{"compound": "Ti4PN2S", "space_group": "P-6m2", "method": "MACE-MPA-0 (machine-learned potential)", "elastic stiffness coefficient c44 [GPa]": 148.3, "Voigt-Reuss-Hill Poisson ratio ν_VRH": 0.247, "longitudinal sound velocity vl (polycrystalline) [km/s]": 8.509, "polycrystalline shear wave velocity [km/s]": 4.933, "Debye characteristic temperature from elastic data [K]": 709.0}
{"compound": "tetragonal NaBa₂SbO", "space_group": "P4/mmm, #123", "method": "GGA-PBEsol", "elastic stiffness coefficient c44 [GPa]": 33.23, "Voigt-Reuss-Hill Poisson ratio ν_VRH": 0.223, "longitudinal sound velocity vl (polycrystalline) [km/s]": 4.000, "polycrystalline shear wave velocity [km/s]": 2.388, "Debye characteristic temperature from elastic data [K]": 259.5}
{"compound": "tetragonal GaAl₄N₂As₃", "space_group": "I4̄m2, #119", "method": "GGA-PBEsol", "elastic stiffness coefficient c44 [GPa]": 63.22, "Voigt-Reuss-Hill Poisson ratio ν_VRH": 0.301, "Vickers hardness predicted by an empirical model [GPa]": 6.996, "longitudinal sound velocity vl (polycrystalline) [km/s]": 6.180, "polycrystalline shear wave velocity [km/s]": 3.297, "Debye characteristic temperature from elastic data [K]": 428.4}
{"compound": "Ga4PN2Sb", "space_group": "P-4m2", "method": "MACE-MPA-0 (machine-learned potential)", "elastic stiffness coefficient c44 [GPa]": 25.55, "Voigt-Reuss-Hill Poisson ratio ν_VRH": 0.352, "longitudinal sound velocity vl (polycrystalline) [km/s]": 4.258, "polycrystalline shear wave velocity [km/s]": 2.037, "Debye characteristic temperature from elastic data [K]": 262.2}
{"compound": "tetragonal In₂Al₂AsBi₃", "space_group": "P4̄m2, #115", "method": "r²SCAN", "elastic stiffness coefficient c44 [GPa]": 27.09, "Voigt-Reuss-Hill Poisson ratio ν_VRH": 0.292, "longitudinal sound velocity vl (polycrystalline) [km/s]": 3.416, "polycrystalline shear wave velocity [km/s]": 1.850, "Debye characteristic temperature from elastic data [K]": 192.6}
{"compound": "YZr5Al4", "space_group": "P4/mmm", "method": "GGA-PBEsol", "elastic stiffness coefficient c44 [GPa]": 59.51, "Voigt-Reuss-Hill Poisson ratio ν_VRH": 0.297, "longitudinal sound velocity vl (polycrystalline) [km/s]": 5.357, "polycrystalline shear wave velocity [km/s]": 2.877, "Debye characteristic temperature from elastic data [K]": 351.7}
{"compound": "BeCd2Hg2Se5", "space_group": "I-4m2", "method": "PET-OMat-S (machine-learned potential)", "elastic stiffness coefficient c44 [GPa]": 24.38, "Voigt-Reuss-Hill Poisson ratio ν_VRH": 0.333, "longitudinal sound velocity vl (polycrystalline) [km/s]": 3.375, "polycrystalline shear wave velocity [km/s]": 1.687, "Debye characteristic temperature from elastic data [K]": 186.9}
{"compound": "WMoGa", "space_group": "I4mm", "method": "PET-OMat-S (machine-learned potential)", "elastic stiffness coefficient c44 [GPa]": 90.17, "Voigt-Reuss-Hill Poisson ratio ν_VRH": 0.313, "longitudinal sound velocity vl (polycrystalline) [km/s]": 5.014, "polycrystalline shear wave velocity [km/s]": 2.618, "Debye characteristic temperature from elastic data [K]": 348.6}
{"compound": "tetragonal SnSi₅", "space_group": "I4̄m2, #119", "method": "PET-OMAD-S (machine-learned potential)", "elastic stiffness coefficient c44 [GPa]": 45.76, "Voigt-Reuss-Hill Poisson ratio ν_VRH": 0.287, "Vickers hardness predicted by an empirical model [GPa]": 5.729, "longitudinal sound velocity vl (polycrystalline) [km/s]": 6.257, "polycrystalline shear wave velocity [km/s]": 3.420, "Debye characteristic temperature from elastic data [K]": 404.6}
{"compound": "cubic LiTiPtIn", "space_group": "F4̄3m, #216", "method": "GGA-PBEsol", "elastic stiffness coefficient c44 [GPa]": 96.12, "Voigt-Reuss-Hill Poisson ratio ν_VRH": 0.296, "longitudinal sound velocity vl (polycrystalline) [km/s]": 4.771, "polycrystalline shear wave velocity [km/s]": 2.569, "Debye characteristic temperature from elastic data [K]": 342.1}
{"compound": "hexagonal La₃Rh₂In₃", "space_group": "P6̄2m, #189", "method": "PET-OMAD-S (machine-learned potential)", "elastic stiffness coefficient c44 [GPa]": 28.50, "Voigt-Reuss-Hill Poisson ratio ν_VRH": 0.378, "longitudinal sound velocity vl (polycrystalline) [km/s]": 3.362, "polycrystalline shear wave velocity [km/s]": 1.490, "Debye characteristic temperature from elastic data [K]": 172.3}
{"compound": "Ti6GaC", "space_group": "R-3", "method": "MACE-MPA-0 (machine-learned potential)", "elastic stiffness coefficient c44 [GPa]": 34.48, "Voigt-Reuss-Hill Poisson ratio ν_VRH": 0.346, "longitudinal sound velocity vl (polycrystalline) [km/s]": 5.973, "polycrystalline shear wave velocity [km/s]": 2.897, "Debye characteristic temperature from elastic data [K]": 389.6}